Calculated properties

Lu2TaAlC2 (space group P63/mmc, no. 194)
functional: r2SCAN meta-GGA
solar absorptivity of a planar surface: 44 %
plasmonic FOM (−Re ε/Im ε) at 633 nm: 0.20
reflectivity R(λ = 633 nm): 57 %
reflectance contrast between polarisations at 633 nm: 13 points
intermediate principal plasma energy normalized to the largest: 1